DFT results

amorphous Ru54Al36N10 (a-Ru54Al36N10), melt-quenched
functional: PBEsol
remark: a learned potential made the glass
typical distance from N to the nearest atom of the same element: 2.93 Å
typical N-to-nearest-Al distance: 1.97 Å
typical N-to-nearest-Ru distance: 1.99 Å
typical distance from Al to the nearest atom of the same element: 2.69 Å
typical Al-to-nearest-Ru distance: 2.48 Å
typical distance from Ru to the nearest atom of the same element: 2.55 Å